## initially bare Ir(100), after adsorbing 10.2 Br per nm², 1.18 nm² cell
r2SCAN+rVV10 results
remark: from a provisional projection
mean ICOHP of the intact back bonds to Ir before the modification (surface Ir bonded to 1 Br of the added atoms): -1.62 eV
mean ICOHP of the intact back bonds to Ir after the modification (surface Ir bonded to 1 Br of the added atoms): -1.53 eV